We ran DFT (PBEsol) on Mo/Ti(0001) (single adatom, 1.5% biaxial compression) (remark: the program warned about an electronic state; functionals disagree on its spin) and found that its distance to the nearest Ti atom (at its lowest site) is 2.37 Å, its height above the clean surface's outermost atom (at its lowest site) is 1.52 Å and its magnitude of its Hirshfeld spin moment (at its lowest site) is 0.02 μB.
We ran rev-vdW-DF2 on r²SCAN+rVV10 geometries on the reaction Zn-O + HF → Zn-F + H-O of one molecule with one Zn-O bond in amorphous-phase InGaZnO4 (at one 1.99 Å bond picked for a low product, with the attacked Zn bonded to 4 O, and the leaving O to 1 Ga, 1 Zn and 1 In at angles of 100° and 116° to the bond) (remark: the same calculation in r2SCAN+rVV10 missed its lab check on reaction energies; a learned potential made the glass; other bonds change too; the search is unsure in glasses with a metal; the molecule falls apart with no barrier; includes a lasting rearrangement of the glass) and found that its reaction energy (from the free gas and the empty glass, negative if favourable) is -1.04 eV.
When chlorine interstitial (Cl_i) in amorphous In-Ga oxide with In:Ga = 1:1 (at a site where it rests at charge -1 as a chloride ion, with Cl bonded to In at 2.63 Å, In at 2.67 Å, Ga at 2.70 Å, Fermi level at the conduction band minimum, against ½Cl2) is calculated with DFT (r2SCAN) (remark: a learned potential made the glass; not checked against measurements; one site in one model), the formation energy (charge -1) is -0.90 eV.
When the reaction Ru(tmm)(CO)3 → Ru(tmm)(CO)2* + CO* (Ru(tmm)(CO)3 = tricarbonyl(trimethylenemethane)ruthenium) on bare (0001) face of ruthenium (surface cell area 1.01 nm²) is calculated with rev-vdW-DF2//r²SCAN+rVV10 (remark: r2SCAN+rVV10 missed its lab check on barriers; an unconfirmed saddle), the transition-state energy (relative to the separated reactants) is -3.34 eV.
We ran scalar-relativistic PBE0 on an isolated pair of neutral Cr and I atoms (lowest electronic state found, head-on collision, by centre-of-mass energy) (remark: not checked against measurements) and found that its distance of closest approach (at 1000 eV) is 0.616 Å and its distance of closest approach (at 3000 eV) is 0.4378 Å.
When Si2H6 adsorbed on bare Mo(110) (coverage 0.89 per nm², intact) is calculated with RPBE (remark: the same calculation in r2SCAN+rVV10 missed its lab check; partly dissociated, with a bond stretched by over 18%; at best metastable, as a reacted form is lower in r2SCAN+rVV10), the adsorption energy (negative if bound) is -3.34 eV.
When the gas-phase ion-pair formation e⁻ + BiMe → Bi⁺ + CH3⁻ + e⁻ is calculated with PBE0-D3(BJ)//ωB97X-D3(BJ) (remark: not checked against measurements; an atom's spin-orbit lowering may be too small), the thermochemical threshold energy at 0 K is 9.24 eV.
When the reaction [C2H3O2]* + Ru(EtCp)(dmpd) → dmpd* + [C2H3O2]Ru(EtCp)* (Ru(EtCp)(dmpd) = (2,4-dimethylpentadienyl)(ethylcyclopentadienyl)ruthenium) at a full inhibitor layer of acetic acid (bound by AcOH + OH* → C2H3O2* + H2O; 3.4 per nm²) on amorphous SiO2 with 4.1 OH per nm² (1.45 nm² cell, gas at 10 Pa) is calculated with transition-state theory on r²SCAN+rVV10 (remark: not checked against measurements; a higher saddle may lie on the way; crowded by its periodic images; from a constrained structure, not a true saddle; one patch of a glass that a learned potential made; the slab has a lower form; with estimated vibrations), the log10 of the prefactor of the reaction from the adsorbed state in s⁻¹ (250 °C) is 13.4 and the log10 of the rate constant of the reaction from the adsorbed state in s⁻¹ (250 °C) is -15.2.
We ran r²SCAN+rVV10//rev-vdW-DF2 on the reaction Si3H8* → SiH3SiHSiH3* + H* on Ni-terminated δ-Ni2Si(100) (axes b < a < c) (remark: not checked against measurements; an adsorbate has partly split; a bond is so stretched that an adsorbate may be little more than its pieces) and found that its reaction energy (each species adsorbed separately) is -0.99 eV.
When the etch step (*Si)SiH2(OH) + HCl(g) → *SiH + SiH2Cl(OH)(g) (HCl breaking the last Si-Si back bond) on Si(111), with one H on each top Si atom (1.15 nm² cell) is calculated with r²SCAN+rVV10 (remark: its k-points omit Γ, so the gap may be too wide), the highest occupied level of the slab (before the step, relative to vacuum) is -5.25 eV, the lowest unoccupied level of the slab (before the step, relative to vacuum) is -3.82 eV and the highest occupied level of the slab (after the step, with any gaseous product gone, relative to vacuum) is -5.05 eV.
When the etch step (*N)2(*NH)TiF + HF(g) + H2O(g) → (*N)2TiF2···*NH2 + H2O(g) (HF adding across the Ti-N back bond (to *NH), with H2O as the proton's relay; Ti in place of the reacting Si atom) on (0001)-oriented β-Si3N4 covered by NH2 and NH species at respective areal densities of 6.0 and 6.0 per nm² (cell area 1.50 nm²) is calculated with RPBE//r²SCAN+rVV10 (remark: r2SCAN+rVV10 missed its lab check on barriers; a lower path may exist), the activation barrier (from the adsorbed state) is 1.29 eV, the transition-state energy (relative to the separated reactants) is 0.56 eV and the reverse barrier (from the adsorbed products) is 0.46 eV.
We ran ωB97M-V//ωB97X-D3(BJ) on the gas-phase dissociation tmeda⁺ → CH3NCH2CH2N(CH3)2⁺ (rearranged) + CH3 (parent molecule: tetramethylethylenediamine) (remark: not checked against measurements) and found that its dissociation energy at 0 K is 0.87 eV.